First-principles data

oxygen vacancy (V_O) in amorphous indium gallium zinc oxide with In:Ga:Zn = 10:1:1, 177-atom sample no. 1 by DD-PBE0 + transition-state theory with r²SCAN prefactors (remark: a learned potential made the glass; not checked against measurements) → activation energy of the defect's diffusivity (charge +2, 100 to 400 °C) 1.32 eV, log10 of the diffusivity's Arrhenius prefactor in cm²/s (charge +2, 100 to 400 °C) -1.0
H interstitial in low-density amorphous InGaZnO4 (5.53 g/cm³), 168-atom sample no. 4 by HSE06 + transition-state theory with r²SCAN prefactors (remark: a learned potential made the glass; the activation energy is too high, to judge by measurements; corrected for the glass's own relaxation) → activation energy of the defect's diffusivity (charge +1, 100 to 400 °C) 1.24 eV, log10 of the diffusivity's Arrhenius prefactor in cm²/s (charge +1, 100 to 400 °C) -1.9
interstitial hydrogen in amorphous indium gallium zinc oxide (In:Ga:Zn = 1:3:2), mean over samples by HSE06 (relaxed in HSE06) + transition-state theory with r²SCAN prefactors (remark: a learned potential made the glass; the activation energy is too high, to judge by measurements) → activation energy of the defect's diffusivity (charge +1, 100 to 400 °C) 1.31 eV
V_O in amorphous In-Ga-O (In:Ga = 1:5 at. ratio), 180-atom sample no. 8 by HISS + transition-state theory with r²SCAN prefactors (remark: a learned potential made the glass; not checked against measurements) → activation energy of the defect's diffusivity (charge +2, 100 to 400 °C) 1.52 eV, log10 of the diffusivity's Arrhenius prefactor in cm²/s (charge +2, 100 to 400 °C) -1.3